C8H6BrNS [P212121, no. 19] by r2SCAN+rVV10 => E_above_hull 338 meV atom⁻¹, atomization energy per atom 4.91 eV/atom, volumetric mass density 1.85 g cm⁻³